Computed values

compound & symmetry & case & method & result \\
\hline
Bi2Fe2O7 & C2/m, monoclinic & - & HSE & computed band gap 0.0 eV \\
Mg2GaPN4 & Pmn21 & +1.6% biaxial strain in the (001) plane & HSE & computed smallest direct gap 3.846 eV \\
Sr2RuGa & R3m & -0.75% biaxial strain in the (0001) plane & GGA-PBEsol & density of states within about 0.2 eV of the Fermi level 0.823 states/eV per atom; mean Fermi velocity 3.555 10⁵ m/s; energy relative to the unstrained cell 1.250 meV/atom; mean in-plane stress, positive in tension -0.869 GPa \\
Pd8Ga & I4/mmm & - & GGA-PBEsol & density of states within about 0.2 eV of the Fermi level 1.102 states/eV per atom; shear modulus (Hill average) 51.81 GPa; Young's modulus (Hill average) 143.0 GPa; elastic constant C11 292.4 GPa; elastic constant C12 124.5 GPa; elastic constant C13 181.0 GPa \\
NTiV & P3m1, trigonal & - & SOGGA & volume 11 Å³ per atom \\
CoIrNbRu & Pmmm, orthorhombic & - & optB88-vdW & formation energy -0.3 eV per atom \\
C3GeSi4 & P-43m, cubic & - & MS1 & density of states within about 0.2 eV of the Fermi level 0.112 states/eV per atom \\
Sn3PbO6 & R3 & - & r²SCAN & static dielectric constant 9 \\
CdO3Sr2 & Imm2, orthorhombic & +2.4% biaxial strain in the (001) plane & GGA-PBEsol & computed band gap 1.4 eV \\
Cu4HfW & F-43m, cubic & on the lattice of HfWZn4 & HSE & density of states within about 0.2 eV of the Fermi level 0.457 states/eV per atom; spin polarisation near the Fermi level -44.15 %; largest spin moment on one atom 2.231 μB \\
Sc2CoIn & P4/mmm & -1.5% biaxial strain in the (100) plane & HISS & density of states within about 0.2 eV of the Fermi level 0.311 states/eV per atom; spin polarisation near the Fermi level 8.54 %; largest spin moment on one atom 1.847 μB; energy relative to the unstrained cell 2.742 meV/atom; mean in-plane stress, positive in tension -1.682 GPa \\
CuS4V2 & Imm2, orthorhombic & at 10 GPa & PBEsol+DMFT & largest lasting moment of a d shell in the paramagnet 0.309 μB; largest instantaneous moment of a d shell 1.821 μB; mass enhancement of the quasiparticles 1.285 \\